DFT results

wurtzite GaN (space group P63mc), Mg on Ga's site next to Mg on Ga's site, charge -1, spin 1/2, about Cs symmetry, nucleus: Ga with 4 N at 1.91 to 1.96 Å, 3.7 Å from the atom with the most spin, mean of 2 alike
functional: r2SCAN on HSE06 geometries
remark: the isotropic part lacks core polarization; in a test radical the isotropic part was over 25% off the all-electron value
isotropic ⁶⁹Ga hyperfine coupling a: -13.1 MHz
axial ⁶⁹Ga hyperfine coupling b (A∥ = a + 2b): 0.27 MHz